Simulation summary

compound	space group	system	measured	functional	remark	result
Ir2RhPt	I-4m2	-	-	RPA@r²SCAN	-	formation energy per atom 0.0 eV/atom
NaK2F3	I4/mmm	-	-	RPA@r²SCAN	-	formation energy per atom -2.9 eV/atom
Pb3Ge2Si	P3m1	-	-	OFR2	doubtful: it includes the strain energy of another functional's geometry	formation energy per atom 0.3 eV/atom
Ge₅C₃	Cm, No. 8	-	-	optB88-vdW	-	electronic DOS in a window of about ±0.2 eV centered on the Fermi energy 0.112 states/eV per atom
KNaLi₂Be₄Sb₂P₂	Cm, No. 8	-	-	PBEsol	-	incompressibility 44 GPa
BaAgP	I41md	-	-	r2SCAN	without LO-TO splitting	ω_max(Γ) 273 cm-1
BaSnTe2	R-3m	-	-	r2SCAN	-	formation energy per atom -1.1 eV/atom
ZnInGaHfN4	Pm	-	-	r2SCAN	-	computed band-gap energy 0.8 eV
SrCaGe2TeS3	Pm	-	-	r²SCAN+rVV10	-	computed band-gap energy 1.2 eV
Na2PdH6	Fm-3m	+1% uniaxial strain along [001]	-	PBEsol	-	strain-induced change in total energy 0.114 meV/atom; longitudinal stress in uniaxial tension (+) or compression (−) 0.357 GPa
Li₂ZnGeS₄	I4̄2m, No. 121	-	-	vdW-DF-cx	without LO-TO splitting	ω_max(Γ) 420 cm-1
Rb₂InGaS₄	P2/m, No. 10	-	-	PBEsol	-	θ_D^el 271.4 K
PtPd₂Cu	P4/mmm, No. 123	-	-	PBEsol	-	single-crystal elastic constant C13 195.3 GPa; single-crystal elastic constant C33 273.4 GPa; single-crystal elastic constant C44 97.68 GPa; free-carrier plasma energy averaged over all directions 6.765 eV; ω_p (basal plane) 6.613 eV; c-axis unscreened plasma energy 7.060 eV
CaPd₂P₄	I4/mmm, No. 139	-	-	HISS	-	cell volume per atom 19 A^3/atom
NbZn₂Si	P4/mmm, No. 123	-	-	rMS-RPBEl	-	computed band-gap energy 0.0 eV
CdPSeS₂	C2/m, No. 12	-	-	rVV10	-	harmonic mean of the directional hole effective masses 0.807 m0; shear modulus (VRH average) 12.18 GPa; modulus of elasticity (Hill average) 31.94 GPa; VRH Poisson's ratio 0.311
Ge4TeSe7	P3m1	-	-	r2SCAN	-	cell volume per atom 25 A^3/atom
WC-type NbN	-	-	a = 2.95, c = 2.772 Å (WC type, N-deficient, NbN0.80-NbN0.90); NbN (fcc, Fm-3m): density 8.4 g/cm³ (298 K)	r2SCAN	-	lattice parameter along the a axis 2.953 Å; c 2.876 Å; mass density 8.174 g/cm3; avg. NN distance r_NN 2.230 Å; shortest center-to-vertex distance in the Nb coordination polyhedron 2.230 Å; longest Nb–neighbour distance in the first coordination sphere 2.230 Å
TiZr₂S₃Se₃	P3m1, No. 156	using the HfZr₂S₃Se₃ cell parameters	-	PBEsol+DMFT	-	highest long-lived on-site d-electron moment in the paramagnetic (PM) phase 0.035 Bohr magnetons; maximum short-time (τ = 0) d-shell moment 1.422 Bohr magnetons
Cs2TeBr4I2	C2/m	-	-	SCAN	doubtful: it includes the strain energy of another functional's geometry	formation energy per atom -1.3 eV/atom
Ta₂CuPdAl₂	C2/m, No. 12	-	-	SevenNet-l3i5 (machine-learned potential)	-	lowest zone-centre optic mode frequency (negative when imaginary) 70.19 cm-1
CsAg₂Cl₃	Immm, No. 71	-	-	PBEsol	without LO-TO splitting	ω_max(Γ) 233 cm-1
GeSc₂Te₄	R3̄m, No. 166	+1% isotropic strain within the (0001) plane	-	rVV10	-	strain-induced change in total energy 1.451 meV/atom; ⟨σ_∥⟩ (tension positive) 0.765 GPa
ZnSnBi₂	I4̄2d, No. 122	+0.75% uniaxial strain parallel to [001]	-	HISS	-	computed band-gap energy 0.0 eV